At the LDA level, C10H12N2 [P2_1/c, no. 14] shows a calculated band gap of 3.87 eV.

At the GW (G0W0 from HSE06) level, C6H10O3 [P3_2, no. 145] (at 2 GPa) shows a calculated band gap of 8.45 eV.

At the B3LYP level, C6H8Cl2N2Pd [P2/c] (+2% biaxial strain in the (010) plane) shows a calculated band gap of 3.36 eV.

According to r2SCAN+rVV10, Ba2Zn2Sn [C2/c] (on the lattice of Ba2Au2Sn) has a calculated band gap of 0.00 eV.

According to HSE06, Zr4IrRhCo2 [Amm2] has a calculated band gap of 0.00 eV.

According to PBEsol, rock-salt zinc(II) oxide [Fm-3m, no. 225] (-0.75% uniaxial strain along [001]) has a calculated band gap of 0.87 eV. Measurements on unstrained ZnO (phase not stated) find a band gap of 3.25 eV (nominal ZnOx contact layer).

At the GW (G0W0 from HSE06) level, Si2PN3 [P2_1, no. 4] shows a calculated band gap of 3.34 eV.

According to SCAN0, Mg2HgSSe2 [Cmc2_1, no. 36] (on the lattice of Cd2HgSSe2) has a calculated band gap of 3.14 eV.

At the optB88-vdW level, Cu2V2Se3S3 [Pm] (+1.5% uniaxial strain along [001]) shows a calculated band gap of 0.00 eV.

According to DSH, Cs3VO2S2 [Imm2, no. 44] has a calculated band gap of 5.02 eV.

At the M08-SO level, C5RuSe5 [C2/c] shows a calculated band gap of 3.88 eV.

At the rVV10 level, Ta2Nb3Ti2 [R-3m, no. 166] (on the lattice of Ta2W3Ti2) shows a calculated band gap of 0.00 eV.